Computed values

HSEsol gives intermetallic ZrPdAuIn (F-43m) a computed band-gap energy of 0.00 eV.

sX-LDA predicts that potassium scandium bismuth oxide (KScBi2O6) (R3) (R3 ordering, 38% unlike pairs) has a computed band-gap energy of 1.90 eV.

r²SCAN predicts that strontium copper titanium selenide (Sr2Cu2TiSe5) (C2/m) has a computed band-gap energy of 0.00 eV.

HSE predicts that magnesium mercury telluride (MgHg5Te6) (P3m1) (+1% strain applied along the [11-20] axis) has a computed band-gap energy of 0.22 eV.